According to r2SCAN, a Zn atom (neighbours O at 1.92, 1.92, 1.99 and 2.08 Å; nearest metal Ga at 3.04 Å; 3.24 Å from the defect) at interstitial H (charge 0; as H on metal; nearest metals Zn at 1.6 Å, In at 2.1 Å, Zn at 3.2 Å, In at 3.5 Å and Ga at 3.6 Å) in InGaZnO4 in a low-density amorphous state at 4.75 g/cm³ (remark: a learned potential made the glass; the structure isn't a minimum in HSE06; this form is never the stable one in HSE06) has a s-orbital spin population in the atom's PAW sphere of -0.002 electrons, a l = 1 projected spin population in the atom's PAW augmentation sphere of -0.002 electrons and a d-orbital spin population in the atom's PAW sphere of 0.013 electrons.
At the HSE06 on r2SCAN geometries level, an O atom (neighbours Ga at 1.90 Å (which has 4 O), Ga at 1.91 Å (3 O), Ga at 1.94 Å (4 O); 2.68 Å from the defect) at an O vacancy holding one H (charge 0; as H on metal; the missing O was bonded to 2 Ga and 1 Zn; nearest metals Zn at 1.9 Å, Ga at 2.0 Å, Ga at 2.5 Å, Ga at 2.7 Å and Ga at 3.2 Å) in amorphous oxide of Ga and Zn in the atomic ratio 2:1 (remark: a learned potential made the glass; this form is never the stable one in HSE06) shows a s-orbital spin population in the atom's PAW sphere of 0.008 electrons and a l = 1 projected spin population in the atom's PAW augmentation sphere of 0.067 electrons.
According to r2SCAN, an O atom (neighbours Ga at 1.86 Å (which has 4 O), Ga at 1.88 Å (4 O), Zn at 2.12 Å (5 O); H at 2.27 Å; 2.27 Å from the defect) at interstitial H (charge 0; as H on metal; nearest metals Zn at 1.8 Å, Zn at 1.9 Å, Ga at 2.5 Å, Ga at 3.2 Å and Zn at 3.5 Å) in amorphous oxide of Ga and Zn in the atomic ratio 1:1 (remark: a learned potential made the glass; the structure isn't a minimum in HSE06; this form is never the stable one in HSE06) has a s-orbital spin population in the atom's PAW sphere of 0.003 electrons and a l = 1 projected spin population in the atom's PAW augmentation sphere of 0.083 electrons.